DFT results

| crystal | case | functional | remark | result |
|---|---|---|---|---|
| hydroxylated ZrO2(-111) in the monoclinic phase, with 4.5 bridging OH/nm² | reaction O-H* + Hf(NMe2)4 → O-Hf(NMe2)3* + HNMe2 (Hf(NMe2)4 = tetrakis(dimethylamido)hafnium) at a full inhibitor layer of trimethoxy(propyl)silane (bound by Si(nPr)(OMe)3 + H* → SiC5H13O2* + CH4O; 2.3 per nm²), less one molecule per cell,, 1.33 nm² cell | rev-vdW-DF2//r²SCAN+rVV10 | not checked against measurements | apparent barrier (transition state vs. separated reactants) -1.39 eV; energy barrier with respect to the adsorbed state 0.24 eV; change in transition-state energy due to the inhibitor (inhibited − uninhibited, most favorable site on each) 0.50 eV; energy change of reaction from isolated reactants to adsorbed products -2.15 eV; reaction energy including product desorption, relative to the separated reactants -2.39 eV |
| non-crystalline SiO2 with 4.1 surface OH groups per square nanometer | reaction O-H* + Ru(acac)2(CO)2 → O-Ru(acac)(CO)2* + Hacac (Ru(acac)2(CO)2 = bis(acetylacetonato)dicarbonylruthenium) at a full inhibitor layer of (dimethylamino)trimethylsilane (bound by SiMe3(NMe2) + H* → SiC3H9* + C2H7N; 2.8 per nm²), less one molecule per cell,, 1.45 nm² cell | ωB97M-V//r²SCAN+rVV10 | not checked against measurements; one patch of a glass that a learned potential made; the slab has a lower form; the top may be a constrained point on the way into the layer | apparent barrier (transition state vs. separated reactants) 0.58 eV; change in transition-state energy due to the inhibitor (inhibited − uninhibited, most favorable site on each) 0.81 eV |
| non-crystalline TiO2 with 4.1 surface OH groups per square nanometer | reaction O-H* + Ru(EtCp)2 → O-Ru(EtCp)* + EtCpH (Ru(EtCp)2 = bis(ethylcyclopentadienyl)ruthenium) at a full inhibitor layer of 3-hexyne (bound by hexyne + H* → C6H11*; 2.7 per nm²), less one molecule per cell,, 1.46 nm² cell | optB88-vdW//r²SCAN+rVV10 | not checked against measurements; an unconfirmed saddle; one patch of a glass that a learned potential made | apparent barrier (transition state vs. separated reactants) 0.68 eV; energy barrier with respect to the adsorbed state 2.06 eV; change in transition-state energy due to the inhibitor (inhibited − uninhibited, most favorable site on each) 0.65 eV |
| amorphous Al2O3 with no terminating surface groups | reaction O-[C4H12NSi]* + MoO2Cl2 → O-MoOCl2(O[C4H12NSi])* at a full inhibitor layer of (dimethylamino)trimethylsilane (bound by SiMe3(NMe2) → SiC4H12N* + CH3*; 0.9 per nm²), 1.11 nm² cell | optB88-vdW//r²SCAN+rVV10 | not checked against measurements; an unconfirmed saddle; one patch of a glass that a learned potential made | apparent barrier (transition state vs. separated reactants) 0.97 eV; energy barrier with respect to the adsorbed state 2.74 eV |
| amorphous hydrogenated silicon carbonitride (a-SiCN:H) containing 39 at.% hydrogen (Si36N22C28H54 model) | reaction Si-CH3 + HCl → Si-Cl + CH4 of one molecule with one Si-CH3 bond, at one 1.87 Å bond picked for a low transition state and for a low product, with the attacked Si bonded to 2 N and 2 C, and the leaving C to 3 H and 1 Si at angles of 110°, 111° and 113° to the bond | r²SCAN on r²SCAN+rVV10 geometries | barely checked against measurements; the glass is a bond-switching model; probably about 0.2 eV too low, to judge by coupled cluster on molecules; the highest of 2 saddles | TS energy (relative to the isolated molecule and bare glass) 1.08 eV; activation energy relative to the molecule's lowest-energy state next to the bond 0.72 eV |
| bare Cu(111) | reaction Ru(EtCp)2 → C14H17Ru* + H* (by C-H scission; Ru(EtCp)2 = bis(ethylcyclopentadienyl)ruthenium) at a full inhibitor layer of diethyl sulfide (bound by Et2S → C4H9S* + ½ H2; 2.7 per nm²), 1.48 nm² cell | r²SCAN+rVV10 | not checked against measurements; an unconfirmed saddle; the inhibitors move aside, over an unknown barrier | apparent barrier (transition state vs. separated reactants) 1.08 eV; energy barrier with respect to the adsorbed state 1.73 eV; change in transition-state energy due to the inhibitor (inhibited − uninhibited, most favorable site on each) 1.12 eV |
| Si27C18O45H54 model of organosilicate glass (SiCOH) with a methyl-to-silicon ratio of 2:3 | reaction Si-CH3 + H2O → Si-OH + CH4 of one molecule with one Si-CH3 bond, at one 1.83 Å bond picked as typical, with the attacked Si bonded to 3 O and 1 C, and the leaving C to 3 H and 1 Si at angles of 108°, 111° and 113° to the bond | r²SCAN on r²SCAN+rVV10 geometries | barely checked against measurements; the glass is a bond-switching model; probably about 0.2 eV too low, to judge by coupled cluster on molecules | TS energy (relative to the isolated molecule and bare glass) 1.96 eV; activation energy relative to the molecule's lowest-energy state next to the bond 2.27 eV |
| Si(100)-(2×1):OH,H (one pair per dimer, OH confined to one side of the dimer row) | reaction O-H* + Ru(EtCp)2 → O-Ru(EtCp)* + EtCpH (Ru(EtCp)2 = bis(ethylcyclopentadienyl)ruthenium) at a full inhibitor layer of (dimethylamino)trimethylsilane (bound by SiMe3(NMe2) + H* → SiC3H9* + C2H7N; 3.4 per nm²), less one molecule per cell,, 1.18 nm² cell | HSE06-D3(BJ)//r²SCAN+rVV10 | not checked against measurements; a higher saddle may lie on the way; a spectator ligand has slipped on or left its metal; an unconfirmed saddle | apparent barrier (transition state vs. separated reactants) 3.17 eV; energy barrier with respect to the adsorbed state 4.17 eV |
| non-crystalline HfO2 with 6.7 surface OH groups per square nanometer | reaction MoO2Cl2 → MoO2Cl* + Cl* at a full inhibitor layer of butanethiol (bound by BuSH + OH* → C4H9S* + H2O; 3.3 per nm²), 1.19 nm² cell | optB88-vdW//r²SCAN+rVV10 | not checked against measurements; from a constrained structure, not a true saddle; one patch of a glass that a learned potential made | apparent barrier (transition state vs. separated reactants) -0.67 eV; energy barrier with respect to the adsorbed state 0.57 eV; change in transition-state energy due to the inhibitor (inhibited − uninhibited, most favorable site on each) 0.85 eV |
| bare Mo(110) surface | reaction MoO2(acac)2 → C10H13MoO6* + H* (by C-H scission; MoO2(acac)2 = bis(acetylacetonato)dioxomolybdenum) at a full inhibitor layer of (dimethylamino)trimethylsilane (bound by SiMe3(NMe2) → SiC5H14N* + ½ H2; 2.0 per nm²), 1.54 nm² cell | optB88-vdW//r²SCAN+rVV10 | not checked against measurements; a higher saddle may lie on the way; an unconfirmed saddle; the inhibitors move aside, over an unknown barrier | apparent barrier (transition state vs. separated reactants) -2.77 eV; energy barrier with respect to the adsorbed state 0.45 eV; change in transition-state energy due to the inhibitor (inhibited − uninhibited, most favorable site on each) 2.96 eV |
| amorphous Si3N4 with 4.3 NH2 and 4.3 NH per 100 Å² of surface | reaction [C5H7O2]* + WCl5 → Cl* + [C5H7O2]WCl4 at a full inhibitor layer of acetylacetone (enol) (bound by Hacac + NH2* → C5H7O2* + NH3; 3.4 per nm²), 1.16 nm² cell | r²SCAN+rVV10 | not checked against measurements; a higher saddle may lie on the way; from a constrained structure, not a true saddle; its edge-sharing tetrahedra may be unusually reactive; one patch of a glass that a learned potential made; the slab has a lower form | apparent barrier (transition state vs. separated reactants) 2.51 eV; energy barrier with respect to the adsorbed state 4.21 eV |
| TiN(111), with a full layer of O in the places of the next N, and H on one O in three | reaction O-H* + Hf(NO3)4 → O-Hf(NO3)3* + HNO3, 0.93 nm² cell | rev-vdW-DF2//r²SCAN+rVV10 | r2SCAN+rVV10 missed its lab check on barriers; a lower path may exist | apparent barrier (transition state vs. separated reactants) -0.32 eV |
| non-crystalline Ta2O5 with 4.7 surface OH groups per square nanometer | reaction O-H* + MoO2Cl2 → O-MoO2Cl* + HCl at a full inhibitor layer of butanethiol (bound by BuSH + OH* → C4H9S* + H2O; 3.1 per nm²), 1.27 nm² cell | ωB97M-V//r²SCAN+rVV10 | not checked against measurements; one patch of a glass that a learned potential made; the slab has a lower form | apparent barrier (transition state vs. separated reactants) 0.13 eV; energy barrier with respect to the adsorbed state 1.15 eV; change in transition-state energy due to the inhibitor (inhibited − uninhibited, most favorable site on each) 1.25 eV; energy change of reaction from isolated reactants to adsorbed products -0.43 eV; reaction energy including product desorption, relative to the separated reactants -0.12 eV |
| amorphous Si42C10O64 cell representing H-free SiOC with 9 at.% C | reaction Si-O + H2O → Si-OH + H-O of one molecule with one Si-O bond, lowest found in a search over such bonds | PBE0-D3(BJ) on r²SCAN+rVV10 geometries | barely checked against measurements; the glass is a bond-switching model; probably about 0.2 eV too low, to judge by coupled cluster on molecules | TS energy (relative to the isolated molecule and bare glass) -0.15 eV |
| bare Ru(0001) surface | reaction MoO2Cl2 → MoOCl2* + O* at a full inhibitor layer of trimethoxy(propyl)silane (bound by Si(nPr)(OMe)3 → SiC6H15O3* + ½ H2; 1.9 per nm²), 1.57 nm² cell | rev-vdW-DF2//r²SCAN+rVV10 | not checked against measurements; the inhibitors move aside, over an unknown barrier; the top may be a constrained point on the way into the layer | apparent barrier (transition state vs. separated reactants) -0.63 eV; change in transition-state energy due to the inhibitor (inhibited − uninhibited, most favorable site on each) 1.89 eV |
| bare W(110) surface | reaction Hf(NMe2)4 → Hf(NMe2)3* + NMe2* (Hf(NMe2)4 = tetrakis(dimethylamido)hafnium) at a full inhibitor layer of butylphosphonic acid (bound by BuPO3H2 → PC4H10O3* + ½ H2; 5.4 per nm²), 1.48 nm² cell | r²SCAN+rVV10 | not checked against measurements; a structure isn't fully relaxed; a surface atom is drawn up, over an unknown barrier; from a constrained structure, not a true saddle; its electronic state is in doubt; the inhibitors move aside, over an unknown barrier | apparent barrier (transition state vs. separated reactants) 11.47 eV; energy barrier with respect to the adsorbed state 12.16 eV; change in transition-state energy due to the inhibitor (inhibited − uninhibited, most favorable site on each) 15.06 eV |
| amorphous phase of Nb2O5 | reaction Nb-O + H2O → Nb-OH + H-O of one molecule with one Nb-O bond, mean over 3 typical bonds | r²SCAN+rVV10 | barely checked against measurements; a learned potential made the glass; probably about 0.2 eV too low, to judge by coupled cluster on molecules; the search is unsure in glasses with a metal; at some sites the attacked bond doesn't fully break | TS energy (relative to the isolated molecule and bare glass) 0.49 eV |
| bare Co(0001) surface | reaction HfCl4 → HfCl3* + Cl* at a full inhibitor layer of bis(dimethylamino)dimethylsilane (bound by SiMe2(NMe2)2 → SiC6H17N2* + ½ H2; 0.7 per nm²), 1.47 nm² cell | optB88-vdW//r²SCAN+rVV10 | not checked against measurements | apparent barrier (transition state vs. separated reactants) -1.88 eV; energy barrier with respect to the adsorbed state 0.22 eV; change in transition-state energy due to the inhibitor (inhibited − uninhibited, most favorable site on each) -0.13 eV; energy change of reaction from isolated reactants to adsorbed products -2.17 eV |
| non-crystalline InGaZnO4 with 6.9 surface OH per nm² | reaction O-H* + Hf(NMe2)4 → O-Hf(NMe2)3* + HNMe2 (first ligand exchange), 1.16 nm² cell | rev-vdW-DF2//r²SCAN+rVV10 | r2SCAN+rVV10 missed its lab check on barriers; a barrierless path may exist; a higher saddle may lie on the way; a lower path may exist; one patch of a glass that a learned potential made | apparent activation energy (TS relative to the separated reactants) -1.13 eV; reverse barrier height with respect to the products in their adsorbed state 1.09 eV; energetic span δE, max(Ej − Ei) with state j after state i, desorption included 0.81 eV |
| Si32P4O74 supercell representing PSG with Si/P = 8 | reaction P-O + NH3 → P-NH2 + H-O of one molecule with one P-O bond, at one 1.55 Å bond picked as typical, with the attacked P bonded to 4 O, and the leaving O to 1 P and 1 Si at an angle of 147° to the bond | PBE0-D3(BJ) on r²SCAN+rVV10 geometries | barely checked against measurements; the glass is a bond-switching model; probably about 0.2 eV too low, to judge by coupled cluster on molecules | TS energy (relative to the isolated molecule and bare glass) 1.59 eV; activation energy relative to the molecule's lowest-energy state next to the bond 1.90 eV |
| amorphous phase of Al2SiO5 | reaction Si-O + H2O → Si-OH + H-O of one molecule with one Si-O bond, at one 1.6 Å bond picked as typical, with the attacked Si bonded to 4 O, and the leaving O to 2 Si at an angle of 137° to the bond | PBE0-D3(BJ) on r²SCAN+rVV10 geometries | barely checked against measurements; a learned potential made the glass; other bonds change too; probably about 0.2 eV too low, to judge by coupled cluster on molecules; the search is unsure in glasses with a metal; the attacked bond doesn't fully break; a higher saddle may lie on the way | TS energy (relative to the isolated molecule and bare glass) 1.66 eV |
| amorphous GeO2 | reaction Ge-O + H2 → Ge-H + H-O of one molecule with one Ge-O bond, lowest found in a search over such bonds | PBE0-D3(BJ) on r²SCAN+rVV10 geometries | barely checked against measurements; a learned potential made the glass; probably about 0.2 eV too low, to judge by coupled cluster on molecules; reducing the cations instead may be far more favourable | TS energy (relative to the isolated molecule and bare glass) 1.36 eV |
| organosilicate glass (SiCOH) with CH2 as a quarter of its bridges (modelled as Si32C16O48H32) | reaction Si-O + NH3 → Si-NH2 + H-O of one molecule with one Si-O bond, at one 1.62 Å bond picked for a low transition state, with the attacked Si bonded to 4 O, and the leaving O to 2 Si at an angle of 135° to the bond | PBE0-D3(BJ) on r²SCAN+rVV10 geometries | barely checked against measurements; the glass is a bond-switching model; probably about 0.2 eV too low, to judge by coupled cluster on molecules | TS energy (relative to the isolated molecule and bare glass) 1.18 eV; activation energy relative to the molecule's lowest-energy state next to the bond 1.37 eV |
| organosilicate glass (SiCOH) with one methyl group to each Si (modelled as Si22C22O33H66) | reaction Si-CH3 + NH3 → Si-NH2 + CH4 of one molecule with one Si-CH3 bond, at one 1.85 Å bond picked as typical, with the attacked Si bonded to 3 O and 1 C, and the leaving C to 3 H and 1 Si at angles of 110°, 111° and 112° to the bond | rev-vdW-DF2 on r²SCAN+rVV10 geometries | barely checked against measurements; the glass is a bond-switching model; probably about 0.2 eV too low, to judge by coupled cluster on molecules | TS energy (relative to the isolated molecule and bare glass) 2.27 eV; activation energy relative to the molecule's lowest-energy state next to the bond 2.11 eV |